Simulation summary

When trigonal YAlN2 in P3m1 (+1.5% biaxial strain in the (0001) plane) is calculated with PBEsol, the G_VRH is 43.21 GPa, the polycrystalline Young's modulus (Hill) is 116.8 GPa, the elastic stiffness coefficient c11 is 189.3 GPa, the elastic stiffness coefficient c12 is 92.97 GPa and the elastic stiffness coefficient c13 is 110.8 GPa.